Calculations on a substitutional lanthanum impurity at the barium site in Ba2Au3AgGa4 [C222, No. 21] (1 in 6) with hybrid DFT (HSE06) yield a substitution energy E_sub of -0.70 eV. Calculations on a substitutional bismuth impurity at the nickel site in PdNiGe [P4/nmm, No. 129] (1 in 8) with r²SCAN+rVV10 yield a substitution energy E_sub of 4.91 eV. With hybrid DFT (HSE06), we obtain for a substitutional potassium impurity at the strontium site in SrRuRhP2 [I-4m2, No. 119] (1 in 5) (remark: doubtful: it includes the strain energy of another functional's geometry) a substitution energy E_sub of 1.25 eV. Calculations on a substitutional copper impurity at the gold site in ZrAu2 [I4/mmm, No. 139] (1 in 18) with DFT (PBEsol) yield a substitution energy E_sub of 0.82 eV.